DFT results

1. YAgSe2 (R-3m): hybrid DFT (HSE06) energy of formation -1.39 eV/atom